Calculated properties

r²SCAN with HSE06 band edges run on GaAl3P4 [P-43m], Pt on Ga's site, an ordered alloy (remark: spin-orbit coupling matters here, and is left out; less sure for a partly filled d or f shell; a charge may not be stable) finished: (2+/+) thermodynamic transition level above the valence band edge = 0.16 eV, (2+/+) thermodynamic transition level below the conduction band edge = 2.15 eV
DD-r²SCAN run on wurtzite GaN [P63mc], Al on Ga's site next to a vacancy of Ga, net spin 2 μB at charge -1 and 1 μB at charge -2 finished: (-/2-) thermodynamic transition level above the valence band edge = 2.09 eV, (-/2-) thermodynamic transition level below the conduction band edge = 1.60 eV
HISS run on diamond-cubic Ge, substitutional Al atom complexed with a substitutional S atom, μ_tot(q = 0) = 1 μB, μ_tot(q = -1) = 0 μB (remark: it has rearranged away from the named sites; this method missed its lab check) finished: (0/-) thermodynamic transition level above the valence band edge = 0.86 eV, (0/-) thermodynamic transition level below the conduction band edge = 0.21 eV
DD-RSH-CAM run on Al2SbAs [P-4m2], interstitial Pd, an ordered alloy (remark: a lower state may be missing; spin-orbit coupling matters here, and is left out; less sure for a partly filled d or f shell; this method missed its lab check) finished: (+/0) thermodynamic transition level above the valence band edge = 0.30 eV, (+/0) thermodynamic transition level below the conduction band edge = 1.12 eV
HSE06 hybrid DFT run on bixbyite In2O3 [Ia-3], Mg replacing In complexed with a vacant In site, charge-state-specific ground-state geometry (remark: not checked against measurements) finished: (0/-) thermodynamic transition level above the valence band edge = 1.57 eV, pressure coefficient of ε(0/-1) − EV = -14 meV/GPa, ∂(E_CBM − ε(0/-1))/∂P = 51 meV/GPa
r²SCAN+rVV10+SOC run on freestanding 1T-ZrSe2 monolayer with one Pd adatom (remark: such values missed their lab check) finished: (2+/0) thermodynamic transition level above the valence band edge = -0.70 eV, (2+/0) thermodynamic transition level below the conduction band edge = 1.39 eV, ε(+2/0) vs. vacuum = -6.53 eV
HSE06 hybrid DFT run on 3C-GaP, Pt replacing Ga (remark: spin-orbit coupling matters here, and is left out; less sure for a partly filled d or f shell) finished: (+/0) thermodynamic transition level above the valence band edge = 0.49 eV, (+/0) thermodynamic transition level below the conduction band edge = 1.77 eV, (0/-) thermodynamic transition level above the valence band edge = 0.83 eV, (0/-) thermodynamic transition level below the conduction band edge = 1.43 eV, (-/2-) thermodynamic transition level above the valence band edge = 1.57 eV, (-/2-) thermodynamic transition level below the conduction band edge = 0.69 eV
r²SCAN with HSE06 band edges run on rhombohedral LaAlO3 [R-3c], interstitial W (remark: a lower state may be missing; spin-orbit coupling matters here, and is left out; less sure for a partly filled d or f shell; r2SCAN misplaces the host's 4f levels; the host's gap may be too narrow) finished: (2+/+) thermodynamic transition level above the valence band edge = 3.58 eV, (2+/+) thermodynamic transition level below the conduction band edge = 1.74 eV, (+/0) thermodynamic transition level above the valence band edge = 4.05 eV, (+/0) thermodynamic transition level below the conduction band edge = 1.27 eV, (0/-) thermodynamic transition level above the valence band edge = 4.57 eV, (0/-) thermodynamic transition level below the conduction band edge = 0.75 eV
HSE06 hybrid DFT run on luzonite Ga3AlAs4 [P-43m], W on Ga's site, an ordered alloy (remark: spin-orbit coupling matters here, and is left out; less sure for a partly filled d or f shell) finished: (+/0) thermodynamic transition level above the valence band edge = 0.98 eV, (+/0) thermodynamic transition level below the conduction band edge = 0.69 eV
r²SCAN with HSE06 band edges run on ferroelectric orthorhombic ZrO2, Rh replacing Zr (remark: less sure for a partly filled d or f shell; an unsure finite-size correction; the host's gap may be too narrow) finished: (3-/5-) thermodynamic transition level above the valence band edge = 4.62 eV, (3-/5-) thermodynamic transition level below the conduction band edge = 0.88 eV
HSE06 hybrid DFT run on cubic Y2O3 [Ia-3], Al on Y's site next to a vacancy of O, in its lowest form at each charge (remark: its two charges lie on unlike sites or axes; not checked against measurements) finished: (+/0) thermodynamic transition level above the valence band edge = 4.47 eV, pressure coefficient of ε(+1/0) − EV = 37 meV/GPa, ∂(E_CBM − ε(+1/0))/∂P = -8 meV/GPa
HSE06 hybrid DFT run on anatase TiO2 [I41/amd], N on O's site, net spin 1 μB at charge +6 and 0 μB at charge +5, in a metastable form at charge +6 (remark: it has rearranged away from the named sites; one charge is never the lowest (negative U); an unsure charge correction; the host itself traps this carrier about as well) finished: (6+/5+) thermodynamic transition level above the valence band edge = 0.44 eV, (6+/5+) thermodynamic transition level below the conduction band edge = 3.23 eV
r2SCAN meta-GGA run on wurtzite BeO, Li replacing Be complexed with a vacant Be site, charge-state-specific ground-state geometry (remark: not checked against measurements) finished: (0/-) thermodynamic transition level above the valence band edge = 0.99 eV, pressure coefficient of ε(0/-1) − EV = 3 meV/GPa, ∂(E_CBM − ε(0/-1))/∂P = 47 meV/GPa
DD-r²SCAN run on zinc-blende AlAs, Mn replacing Al, charge-state-specific ground-state geometry (remark: not checked against measurements) finished: (+/0) thermodynamic transition level above the valence band edge = 0.14 eV, pressure coefficient of ε(+1/0) − EV = 5 meV/GPa, ∂(E_CBM − ε(+1/0))/∂P = -23 meV/GPa
DD-r²SCAN run on HfZrO4 [Pc], N on O's site next to N on O's site, an ordered alloy, in its lowest form at each charge (remark: the spin is unsure; a doubtful electronic state; its two charges lie on unlike sites or axes; not checked against measurements) finished: (3+/2+) thermodynamic transition level above the valence band edge = 2.29 eV, pressure coefficient of ε(+3/+2) − EV = -27 meV/GPa, ∂(E_CBM − ε(+3/+2))/∂P = 40 meV/GPa
r2SCAN meta-GGA run on cubic BAs, Sn replacing B, charge-state-specific ground-state geometry (remark: one charge would lose its carrier to a band; not checked against measurements) finished: (+/0) thermodynamic transition level above the valence band edge = 1.46 eV, pressure coefficient of ε(+1/0) − EV = -6 meV/GPa, ∂(E_CBM − ε(+1/0))/∂P = -1 meV/GPa